Relaxed structures from a DFT study of these cases:
- an S vacancy with added F near the interface of amorphous HfO2 on monolayer WS2
- an S vacancy near the interface of amorphous HfO2 on monolayer WS2

They can include metastable forms and reference structures, such as a clean host or a free molecule. Learned potentials proposed many of the starting structures, and made any amorphous part.

A periodic cell (FH8Hf46O96S32W16, net moment 1 μB), relaxed in r2SCAN+rVV10:
199
Lattice="12.6808 0 0 0 10.9819 0 0 0 19.6542" pbc="T T T"
S 1.247 1.386 1.526
S 4.403 1.386 1.513
S 7.585 1.385 1.485
S 10.773 1.392 1.533
S 2.819 4.118 1.538
S 5.987 4.125 1.488
S 9.192 4.121 1.501
S 12.357 4.121 1.518
S 1.25 6.871 1.506
S 4.393 6.871 1.509
S 7.586 6.876 1.479
S 10.767 6.873 1.488
S 2.826 9.637 1.502
S 5.995 9.629 1.505
S 12.352 9.634 1.492
S 9.181 9.651 1.506
W 7.585 3.224 3.037
W 6.001 5.961 3.045
W 9.168 5.964 3.042
W 7.582 8.708 3.044
W 10.765 8.709 3.044
W 2.827 0.474 3.089
W 5.999 0.47 3.064
W 9.166 0.48 3.065
W 12.349 0.461 3.084
W 1.246 3.206 3.104
W 4.418 3.211 3.078
W 10.767 3.225 3.085
W 2.83 5.957 3.081
W 12.345 5.961 3.066
W 1.247 8.702 3.059
W 4.409 8.702 3.053
S 4.428 1.38 4.644
S 7.581 1.409 4.605
S 10.743 1.381 4.64
S 6.016 4.141 4.612
S 9.159 4.144 4.618
S 12.341 4.148 4.647
S 1.248 6.876 4.632
S 4.431 6.876 4.62
S 7.586 6.882 4.601
S 10.742 6.878 4.601
S 2.833 9.608 4.628
S 5.993 9.604 4.6
S 9.168 9.61 4.6
S 12.344 9.598 4.611
S 1.238 1.369 4.652
S 2.847 4.129 4.653
F 6.8 10.882 6.844
H 8.336 10.784 7.044
H 11.188 7.462 7.109
O 2.441 2.036 7.2
H 9.137 3.429 7.201
O 12.044 2.596 7.305
O 11.945 10.67 7.275
H 6.307 5.455 7.444
O 12.112 7.523 7.381
O 9.258 10.741 7.387
O 6.769 6.308 7.54
Hf 10.746 1.179 7.628
O 1.578 4.778 7.604
O 3.617 6.637 7.609
O 5.317 3.932 7.775
O 4.282 9.829 7.838
O 9.015 2.818 7.947
O 1.901 9.782 7.994
Hf 1.014 2.868 8.334
Hf 3.582 4.751 8.281
Hf 3.078 0.558 8.356
O 5.066 1.204 8.372
O 11.014 4.996 8.368
Hf 12.66 9.292 8.437
Hf 0.104 5.834 8.59
O 7.601 8.958 8.575
Hf 6.555 2.616 8.681
Hf 3.269 8.231 8.654
Hf 6.036 10.304 8.655
O 1.304 7.517 9.08
O 7.532 0.765 9.274
O 1.012 1.143 9.321
Hf 7.204 7.048 9.278
O 10.723 8.819 9.447
O 10.552 0.676 9.52
O 9.116 6.414 9.479
Hf 9.135 10.038 9.45
O 2.972 3.197 9.571
O 7.474 4.393 9.571
Hf 9.61 4.388 9.641
O 5.275 7.99 9.555
O 0.601 4.27 9.909
O 3.698 5.551 10.167
O 3.13 0.214 10.348
O 0.448 9.709 10.391
O 12.204 6.54 10.482
O 5.942 2.569 10.558
O 11.143 3.177 10.595
O 5.793 10.579 10.688
O 3.072 8.304 10.785
O 8.485 8.529 10.911
Hf 10.225 7.33 10.987
O 8.577 2.679 11.062
O 6.524 6.222 11.13
Hf 1.17 0.527 11.217
Hf 0.896 7.941 11.2
Hf 4.639 6.96 11.307
O 8.879 10.937 11.342
Hf 7.075 1.048 11.412
Hf 10.309 1.574 11.368
Hf 2.956 3.986 11.447
O 10.274 5.317 11.424
Hf 6.869 4.165 11.582
Hf 12.217 4.662 11.653
Hf 4.083 10.196 11.811
O 1.539 5.423 11.985
O 1.793 2.318 12.109
O 11.658 8.265 12.167
O 12.057 0.77 12.259
O 4.897 4.279 12.299
O 5.269 8.604 12.483
O 2.11 10.249 12.509
Hf 8.294 9.304 12.795
O 4.58 0.642 13.019
O 9.314 7.39 13.041
O 6.875 2.437 13.067
O 8.214 4.69 13.075
O 1.533 7.886 13.056
O 3.785 6.566 13.183
O 7.136 10.867 13.182
O 9.828 1.696 13.353
O 12.317 3.58 13.4
O 9.987 9.837 13.567
O 2.811 4.025 13.698
O 12.22 6.152 13.674
Hf 1.822 6.075 14.009
Hf 11.1 7.94 14.097
Hf 11.211 0.363 14.181
Hf 1.353 2.605 14.162
O 6.049 5.971 14.238
Hf 8.556 3.024 14.306
Hf 5.066 7.778 14.338
Hf 5.918 0.908 14.444
Hf 8.085 6.293 14.427
O 7.223 8.331 14.424
Hf 1.65 9.464 14.39
Hf 4.668 4.48 14.457
O 12.29 9.588 14.602
O 1.747 0.558 14.694
O 3.599 9.12 14.862
O 4.816 2.518 15.156
Hf 11.592 4.782 15.189
O 10.023 6.168 15.176
O 0.969 4.566 15.345
O 12.476 1.77 15.392
O 1.433 7.541 15.4
O 10.209 3.276 15.503
O 3.453 5.797 15.515
O 7.546 1.793 15.562
O 7.843 4.534 15.553
O 5.751 10.32 15.688
O 10.211 0.549 15.862
O 9.941 8.726 15.924
O 2.303 2.608 16.14
O 12.024 6.587 16.4
O 5.281 7.814 16.378
O 7.882 6.944 16.514
O 5.324 4.508 16.649
Hf 7.121 8.912 16.594
Hf 1.316 0.734 16.744
O 1.685 9.686 16.672
Hf 3.934 9.522 16.866
Hf 11.25 2.11 17.072
Hf 4.27 2.478 17.122
Hf 10.206 7.117 17.134
O 11.859 4.115 17.192
O 8.109 10.535 17.231
O 3.379 0.546 17.331
Hf 1.263 4.001 17.313
Hf 0.869 7.746 17.257
Hf 7.226 5.085 17.359
Hf 10.292 10.19 17.396
O 12.103 0.14 17.462
Hf 7.776 1.572 17.526
Hf 3.838 5.996 17.47
O 3.11 7.926 17.836
O 1.657 5.939 17.883
O 5.833 1.581 17.961
O 0.583 2.237 18.049
O 11.647 8.465 17.971
O 3.284 4.01 18.096
O 9.772 1.308 18.241
O 7.842 3.454 18.196
O 5.694 9.443 18.165
O 9.211 5.667 18.268
O 9.002 8.505 18.3
O 5.705 6.151 18.547
H 5.894 10.322 18.523
H 9.592 4.852 18.615
H 5.863 7.032 18.913
H 8.874 8.299 19.23

A periodic cell (FH8Hf46O96S32W16, net moment 1 μB), relaxed in r2SCAN+rVV10:
199
Lattice="12.6808 0 0 0 10.9819 0 0 0 19.6542" pbc="T T T"
S 1.378 1.312 1.533
S 4.526 1.313 1.533
S 7.702 1.311 1.488
S 10.9 1.316 1.523
S 9.313 4.049 1.495
S 6.104 4.057 1.504
S 12.489 4.051 1.519
S 1.383 6.798 1.524
S 4.514 6.802 1.541
S 7.702 6.803 1.49
S 10.894 6.8 1.488
S 2.957 9.562 1.525
S 6.119 9.551 1.522
S 9.31 9.571 1.51
S 12.486 9.556 1.5
S 2.95 4.05 1.558
W 7.71 3.15 3.039
W 9.293 5.89 3.041
W 10.894 8.634 3.049
W 2.952 0.4 3.106
W 6.125 0.396 3.078
W 9.292 0.406 3.06
W 12.473 0.389 3.085
W 1.371 3.133 3.113
W 4.543 3.138 3.1
W 10.892 3.151 3.076
W 2.955 5.884 3.108
W 6.126 5.889 3.066
W 12.47 5.887 3.072
W 1.374 8.629 3.077
W 4.537 8.63 3.082
W 7.712 8.633 3.057
S 7.714 1.336 4.606
S 10.864 1.313 4.632
S 6.149 4.063 4.628
S 9.29 4.069 4.613
S 12.459 4.072 4.647
S 4.559 6.801 4.648
S 7.721 6.807 4.614
S 10.864 6.802 4.602
S 6.13 9.532 4.619
S 9.302 9.542 4.606
S 12.467 9.531 4.621
S 1.354 1.297 4.658
S 4.554 1.305 4.662
S 2.966 4.053 4.674
S 1.364 6.803 4.651
S 2.956 9.536 4.651
F 6.746 10.942 6.858
H 8.287 10.821 7.047
H 11.152 7.472 7.114
O 2.405 2.05 7.209
H 9.116 3.438 7.202
O 12.007 2.607 7.312
O 11.902 10.671 7.272
H 6.267 5.475 7.442
O 12.076 7.533 7.387
O 9.211 10.763 7.383
O 6.725 6.33 7.539
Hf 10.712 1.185 7.629
O 1.538 4.789 7.603
O 3.576 6.653 7.605
O 5.276 3.947 7.771
O 4.242 9.843 7.845
O 8.987 2.831 7.949
O 1.861 9.791 7.997
Hf 0.976 2.881 8.341
Hf 3.542 4.766 8.278
Hf 3.034 0.568 8.363
O 5.016 1.221 8.389
O 10.976 5.009 8.37
Hf 12.621 9.301 8.442
Hf 0.066 5.845 8.593
O 7.556 8.979 8.57
Hf 6.509 2.63 8.683
Hf 3.231 8.241 8.659
Hf 5.992 10.325 8.661
O 1.267 7.526 9.085
O 7.492 0.783 9.28
O 0.971 1.153 9.325
Hf 7.163 7.069 9.278
O 10.679 8.832 9.447
Hf 9.092 10.054 9.45
O 10.514 0.686 9.521
O 9.073 6.425 9.478
O 2.933 3.213 9.572
O 7.433 4.402 9.569
Hf 9.568 4.4 9.64
O 5.232 8.002 9.56
O 0.566 4.283 9.915
O 3.652 5.57 10.163
O 3.087 0.225 10.354
O 0.409 9.718 10.396
O 12.16 6.554 10.481
O 5.9 2.585 10.562
O 11.103 3.191 10.596
O 5.753 10.593 10.694
O 3.032 8.315 10.792
O 8.44 8.544 10.908
Hf 10.181 7.344 10.986
O 8.537 2.695 11.067
O 6.486 6.236 11.128
Hf 1.129 0.539 11.222
Hf 0.856 7.949 11.204
Hf 4.599 6.968 11.313
O 8.838 10.95 11.343
Hf 7.034 1.066 11.416
Hf 10.268 1.587 11.37
Hf 2.908 4.005 11.445
O 10.232 5.331 11.425
Hf 6.827 4.181 11.581
Hf 12.173 4.677 11.655
Hf 4.042 10.206 11.815
O 1.495 5.448 11.986
O 1.749 2.334 12.11
O 11.615 8.276 12.168
O 12.015 0.784 12.262
O 4.851 4.306 12.294
O 5.232 8.616 12.486
O 2.071 10.266 12.516
Hf 8.251 9.32 12.794
O 4.54 0.653 13.023
O 9.269 7.406 13.04
O 6.83 2.456 13.069
O 8.172 4.706 13.075
O 1.488 7.904 13.062
O 3.742 6.585 13.19
O 7.098 10.885 13.187
O 9.787 1.71 13.355
O 12.275 3.596 13.403
O 9.944 9.852 13.566
O 2.767 4.043 13.697
O 12.178 6.168 13.679
Hf 1.779 6.092 14.013
Hf 11.055 7.956 14.096
Hf 11.168 0.378 14.184
Hf 1.31 2.621 14.164
O 6.006 5.988 14.239
Hf 8.514 3.039 14.305
Hf 5.026 7.797 14.343
Hf 5.876 0.922 14.449
Hf 8.043 6.308 14.427
O 7.182 8.348 14.427
Hf 1.608 9.481 14.396
Hf 4.624 4.497 14.456
O 12.247 9.602 14.604
O 1.704 0.574 14.698
O 3.556 9.135 14.868
O 4.772 2.535 15.154
Hf 11.549 4.798 15.193
O 9.98 6.186 15.176
O 0.926 4.582 15.348
O 12.433 1.787 15.394
O 1.39 7.557 15.406
O 10.166 3.293 15.505
O 3.409 5.81 15.518
O 7.504 1.811 15.563
O 7.801 4.549 15.552
O 5.709 10.334 15.692
O 10.168 0.567 15.865
O 9.894 8.743 15.925
O 2.261 2.625 16.142
O 11.978 6.604 16.407
O 5.24 7.83 16.384
O 7.839 6.956 16.512
O 5.282 4.521 16.649
Hf 7.082 8.926 16.601
Hf 1.274 0.751 16.748
O 1.642 9.701 16.678
Hf 3.893 9.539 16.872
Hf 11.208 2.125 17.075
Hf 4.229 2.497 17.122
Hf 10.158 7.134 17.134
O 11.816 4.13 17.195
O 8.066 10.555 17.229
O 3.338 0.563 17.333
Hf 1.22 4.017 17.317
Hf 0.823 7.762 17.261
Hf 7.187 5.098 17.358
Hf 10.247 10.207 17.399
O 12.061 0.155 17.462
Hf 7.736 1.59 17.527
Hf 3.797 6.013 17.47
O 3.069 7.941 17.842
O 1.613 5.957 17.884
O 5.793 1.604 17.961
O 11.594 8.483 17.976
O 0.542 2.252 18.053
O 3.241 4.029 18.097
O 9.733 1.322 18.246
O 7.81 3.47 18.197
O 5.65 9.464 18.172
O 9.169 5.685 18.273
O 8.938 8.52 18.293
O 5.671 6.16 18.546
H 5.85 10.344 18.529
H 9.549 4.87 18.621
H 5.828 7.038 18.917
H 8.805 8.315 19.222

A periodic cell (FH8Hf46O96S32W16, charge +1), relaxed in r2SCAN+rVV10:
199
Lattice="12.6808 0 0 0 10.9819 0 0 0 19.6542" pbc="T T T"
S 1.239 1.408 1.542
S 4.394 1.408 1.532
S 7.576 1.409 1.504
S 10.762 1.414 1.549
S 5.977 4.148 1.508
S 9.179 4.143 1.52
S 12.348 4.142 1.536
S 1.242 6.89 1.527
S 4.387 6.891 1.528
S 7.575 6.897 1.499
S 10.757 6.894 1.508
S 5.984 9.65 1.522
S 2.816 9.657 1.524
S 9.171 9.671 1.521
S 12.343 9.653 1.509
S 2.812 4.141 1.556
W 2.817 0.498 3.107
W 5.99 0.491 3.08
W 9.156 0.501 3.079
W 12.339 0.483 3.098
W 1.237 3.226 3.121
W 4.408 3.232 3.096
W 7.574 3.246 3.055
W 10.756 3.246 3.099
W 2.823 5.978 3.1
W 5.993 5.983 3.064
W 9.157 5.985 3.059
W 12.333 5.981 3.083
W 1.236 8.722 3.078
W 4.399 8.723 3.071
W 7.572 8.731 3.06
W 10.755 8.732 3.061
S 7.572 1.429 4.619
S 10.735 1.402 4.65
S 6.007 4.162 4.628
S 9.151 4.165 4.632
S 1.238 6.895 4.647
S 4.424 6.897 4.636
S 7.577 6.904 4.617
S 10.732 6.899 4.615
S 2.824 9.63 4.642
S 5.984 9.627 4.612
S 9.159 9.634 4.613
S 12.334 9.623 4.622
S 1.232 1.393 4.665
S 4.419 1.401 4.658
S 2.837 4.149 4.668
S 12.33 4.167 4.661
F 6.799 10.873 6.838
H 8.334 10.797 7.055
O 2.439 2.018 7.181
H 9.175 3.42 7.212
H 11.153 7.445 7.165
O 12.052 2.582 7.285
O 11.94 10.653 7.26
H 6.315 5.436 7.448
O 12.094 7.508 7.375
O 9.26 10.74 7.385
O 6.779 6.291 7.53
Hf 10.751 1.169 7.648
O 1.577 4.767 7.595
O 3.616 6.628 7.594
O 5.315 3.917 7.764
O 4.28 9.816 7.831
O 9.04 2.797 7.946
O 1.897 9.767 7.981
Hf 1.014 2.857 8.333
Hf 3.583 4.742 8.278
Hf 3.074 0.539 8.353
O 5.061 1.188 8.368
O 11.009 4.982 8.361
Hf 12.656 9.277 8.434
Hf 0.101 5.821 8.589
Hf 3.267 8.218 8.649
O 7.602 8.946 8.568
Hf 6.549 2.599 8.684
Hf 6.033 10.287 8.658
O 1.299 7.506 9.069
O 7.53 0.752 9.27
O 1.007 1.128 9.311
Hf 7.206 7.038 9.275
O 10.721 8.799 9.44
O 10.565 0.649 9.531
O 9.115 6.396 9.479
O 5.275 7.978 9.547
Hf 9.135 10.021 9.454
O 2.964 3.18 9.553
O 7.476 4.37 9.565
Hf 9.609 4.371 9.645
O 0.594 4.253 9.898
O 3.7 5.531 10.161
O 3.125 0.196 10.342
O 0.446 9.695 10.385
O 12.205 6.524 10.481
O 5.937 2.554 10.559
O 11.143 3.159 10.592
O 5.79 10.565 10.685
O 3.07 8.285 10.777
O 8.485 8.514 10.909
Hf 10.225 7.313 10.99
O 8.576 2.665 11.065
O 6.523 6.206 11.121
Hf 1.165 0.512 11.213
Hf 0.894 7.928 11.198
Hf 4.638 6.946 11.305
O 8.877 10.922 11.342
Hf 7.073 1.034 11.416
Hf 10.308 1.558 11.377
Hf 2.96 3.964 11.448
O 10.276 5.3 11.425
Hf 6.869 4.151 11.583
Hf 12.219 4.644 11.654
Hf 4.081 10.183 11.81
O 1.543 5.398 11.979
O 1.792 2.303 12.102
O 11.657 8.251 12.166
O 12.057 0.754 12.266
O 4.898 4.267 12.298
O 5.266 8.589 12.479
O 2.106 10.235 12.504
Hf 8.295 9.289 12.796
O 4.581 0.631 13.015
O 9.314 7.375 13.042
O 6.874 2.423 13.069
O 8.211 4.677 13.078
O 1.532 7.869 13.052
O 3.787 6.551 13.182
O 7.134 10.85 13.182
O 9.826 1.68 13.36
O 12.316 3.56 13.399
O 9.985 9.821 13.574
O 2.814 4.005 13.693
O 12.22 6.133 13.667
Hf 1.825 6.058 14.005
Hf 11.103 7.924 14.097
Hf 11.21 0.347 14.189
Hf 1.354 2.587 14.161
O 6.05 5.956 14.244
Hf 8.556 3.011 14.31
Hf 5.067 7.763 14.337
Hf 5.917 0.895 14.444
Hf 8.086 6.279 14.431
O 7.223 8.317 14.426
Hf 1.652 9.449 14.388
Hf 4.669 4.463 14.458
O 12.292 9.572 14.605
O 1.749 0.543 14.694
O 3.603 9.111 14.859
O 4.82 2.505 15.162
Hf 11.594 4.767 15.186
O 10.023 6.155 15.179
O 0.97 4.549 15.342
O 12.478 1.754 15.398
O 1.444 7.525 15.397
O 10.21 3.261 15.508
O 3.451 5.773 15.517
O 7.546 1.778 15.564
O 7.846 4.522 15.562
O 5.754 10.31 15.696
O 10.21 0.537 15.875
O 9.945 8.714 15.936
O 2.307 2.593 16.142
O 12.027 6.58 16.39
O 5.28 7.8 16.379
O 7.883 6.936 16.525
Hf 7.12 8.903 16.592
Hf 1.319 0.719 16.745
O 5.326 4.495 16.66
O 1.69 9.671 16.671
Hf 3.934 9.507 16.866
Hf 11.255 2.097 17.076
Hf 4.273 2.462 17.128
Hf 10.21 7.1 17.135
O 11.861 4.105 17.193
O 3.382 0.531 17.339
Hf 1.266 3.987 17.311
Hf 0.875 7.73 17.253
O 8.113 10.517 17.251
Hf 7.225 5.075 17.364
Hf 10.299 10.173 17.406
O 12.108 0.126 17.471
Hf 7.78 1.56 17.526
Hf 3.84 5.98 17.47
O 3.113 7.912 17.844
O 1.659 5.924 17.888
O 5.839 1.567 17.972
O 11.661 8.444 17.982
O 0.586 2.225 18.055
O 3.285 3.993 18.107
O 7.842 3.442 18.208
O 5.695 9.43 18.173
O 9.777 1.297 18.257
O 9.215 5.658 18.287
O 9.028 8.49 18.326
H 5.896 10.317 18.512
H 9.596 4.825 18.59
O 5.702 6.148 18.565
H 5.856 7.052 18.873
H 8.913 8.239 19.245

A periodic cell (FH8Hf46O96S32W16, charge -1), relaxed in r2SCAN+rVV10:
199
Lattice="12.6808 0 0 0 10.9819 0 0 0 19.6542" pbc="T T T"
S 7.976 1.39 1.426
S 11.204 1.394 1.422
S 0.115 4.132 1.448
S 9.595 4.123 1.436
S 11.188 6.861 1.421
S 0.122 9.62 1.424
S 9.601 9.624 1.426
S 1.696 1.395 1.465
S 4.828 1.406 1.504
S 3.27 4.148 1.53
S 6.394 4.147 1.49
S 1.699 6.877 1.482
S 7.975 6.879 1.472
S 3.281 9.636 1.496
S 6.412 9.629 1.508
S 4.818 6.91 1.56
W 0.091 0.466 2.996
W 6.426 0.482 3.046
W 9.602 0.473 2.96
W 8.009 3.221 3.002
W 11.189 3.22 2.998
W 0.091 5.962 3.011
W 9.591 5.961 2.991
W 1.678 8.71 3.031
W 8.021 8.715 3.029
W 11.196 8.707 2.971
W 3.252 0.481 3.062
W 1.669 3.216 3.051
W 4.845 3.223 3.086
W 3.25 5.971 3.095
W 6.422 5.968 3.07
W 4.844 8.728 3.096
S 8.061 1.383 4.529
S 11.16 1.378 4.546
S 11.165 6.882 4.534
S 9.63 9.631 4.545
S 1.63 1.374 4.588
S 4.845 1.383 4.637
S 0.066 4.141 4.583
S 6.459 4.13 4.621
S 9.602 4.134 4.561
S 1.64 6.889 4.618
S 8.038 6.885 4.595
S 0.077 9.617 4.555
S 3.233 9.633 4.633
S 6.461 9.641 4.631
S 3.244 4.129 4.652
S 4.85 6.886 4.658
F 7.091 1.944 6.907
H 11.207 7.372 6.982
H 8.272 0.537 7.197
O 2.386 1.965 7.242
O 12.091 2.579 7.273
O 11.804 10.542 7.261
O 9.078 0.011 7.35
H 9.76 3.501 7.361
H 6.2 5.472 7.396
O 12.073 7.452 7.399
O 3.509 6.706 7.542
O 1.476 4.769 7.607
O 6.59 6.345 7.569
Hf 10.784 1.184 7.656
O 5.117 3.971 7.707
O 4.176 9.749 7.867
O 9.427 2.881 8.032
O 1.775 9.696 8.018
Hf 3.447 4.847 8.232
Hf 1.011 2.849 8.35
Hf 2.92 0.438 8.359
O 4.908 1.052 8.408
O 10.947 5.01 8.441
O 7.435 9.032 8.474
Hf 12.517 9.217 8.463
Hf 6.252 2.6 8.562
Hf 0.019 5.807 8.631
Hf 3.15 8.185 8.722
Hf 5.823 10.206 8.92
O 1.202 7.474 9.15
O 7.356 0.659 9.302
O 0.905 1.11 9.326
Hf 7.087 7.121 9.258
O 10.549 8.798 9.403
Hf 8.989 10.099 9.397
O 10.501 0.632 9.542
O 2.925 3.241 9.541
O 7.364 4.237 9.498
O 8.945 6.367 9.472
O 5.17 8.083 9.637
Hf 9.478 4.337 9.653
O 0.614 4.256 10.022
O 3.473 5.68 10.096
O 3.002 0.121 10.37
O 0.314 9.669 10.412
O 12.048 6.539 10.484
O 5.792 2.516 10.586
O 11.061 3.175 10.636
O 8.301 8.543 10.841
Hf 10.064 7.327 10.949
O 2.95 8.259 10.892
O 5.645 10.567 10.851
O 6.401 6.188 11.024
O 8.482 2.66 11.087
Hf 1.028 0.494 11.231
Hf 0.765 7.896 11.25
O 8.778 10.922 11.325
Hf 6.981 1.083 11.416
Hf 10.214 1.556 11.373
Hf 2.671 4.046 11.359
O 10.131 5.321 11.442
Hf 4.513 6.859 11.393
Hf 6.693 4.139 11.507
Hf 12.057 4.687 11.688
Hf 3.893 10.111 11.886
O 1.363 5.558 12.002
O 1.642 2.319 12.087
O 4.691 4.468 12.175
O 11.487 8.25 12.158
O 11.935 0.755 12.288
O 5.174 8.556 12.492
O 1.93 10.242 12.551
Hf 8.128 9.311 12.762
O 8.027 4.697 13.029
O 9.132 7.4 12.993
O 4.363 0.534 13.14
O 6.684 2.466 13.056
O 1.346 7.911 13.124
O 7.022 10.907 13.193
O 3.622 6.61 13.263
O 9.69 1.688 13.351
O 12.182 3.597 13.41
O 2.64 4.05 13.647
O 9.817 9.833 13.558
O 12.06 6.164 13.704
Hf 1.655 6.093 14.05
Hf 10.915 7.952 14.079
Hf 11.05 0.357 14.203
Hf 1.204 2.609 14.159
O 5.89 5.998 14.211
Hf 8.399 3.033 14.268
Hf 4.493 4.516 14.419
Hf 7.93 6.292 14.394
Hf 4.947 7.823 14.378
O 7.096 8.342 14.432
Hf 1.479 9.469 14.447
Hf 5.761 0.895 14.455
O 12.114 9.577 14.618
O 1.581 0.559 14.71
O 3.437 9.113 14.886
O 4.658 2.545 15.103
Hf 11.432 4.794 15.217
O 9.872 6.202 15.153
O 12.317 1.782 15.385
O 0.811 4.569 15.356
O 7.409 1.804 15.537
O 10.049 3.293 15.487
O 7.695 4.54 15.51
O 3.271 5.755 15.539
O 1.267 7.54 15.457
O 5.611 10.281 15.678
O 10.049 0.558 15.871
O 9.764 8.744 15.93
O 2.152 2.619 16.125
O 5.136 7.8 16.412
O 11.857 6.566 16.463
O 7.731 6.929 16.494
O 5.179 4.51 16.603
Hf 6.992 8.901 16.629
O 1.528 9.692 16.707
Hf 1.174 0.746 16.756
Hf 3.791 9.525 16.894
Hf 11.102 2.108 17.075
Hf 4.13 2.507 17.079
Hf 10.033 7.136 17.134
O 11.707 4.103 17.201
O 7.959 10.546 17.222
O 3.245 0.557 17.306
Hf 1.114 4.006 17.325
Hf 7.091 5.073 17.331
Hf 0.701 7.745 17.305
O 11.955 0.144 17.445
Hf 10.135 10.202 17.423
Hf 7.646 1.579 17.5
Hf 3.692 5.999 17.476
O 2.959 7.924 17.848
O 5.697 1.609 17.892
O 1.502 5.941 17.902
O 0.443 2.235 18.048
O 11.457 8.491 17.977
O 3.138 4.015 18.076
O 9.639 1.293 18.243
O 7.746 3.453 18.152
O 9.056 5.672 18.246
O 5.543 9.459 18.179
O 8.78 8.507 18.286
O 5.571 6.07 18.526
H 5.746 10.324 18.564
H 9.437 4.886 18.656
H 5.727 6.856 19.064
H 8.627 8.283 19.211
